{"compound": "W growth on W(110) by thermal ALD with sequential exposures to WOF4 and AlH3(N(CH3)3)", "system": "doses: 10 Pa for 2 s then 100 Pa for 10 s, with 5 s purges", "method": "a mean-field microkinetic model on optB88-vdW//rev-vdW-DF2 (worse than guessing on published processes)", "remark": "this model missed its lab check; saturation is unsure, as dense layers rebuild the surface; the cycles deposit an excess of the co-reactant's metal, off the film's composition, with solid Al2O3 favoured; the co-reactant alone keeps depositing its own metal; the outcome rests on a by-product's vapour pressure, which is very unsure", "net W growth per cycle at 300 °C [atoms/nm²]": 0.41}